First-principles data

We ran r2SCAN on SbTeO (I4/mmm, tetragonal) (remark: doubtful) and found that its enthalpy of formation is -0.6 eV atom⁻¹.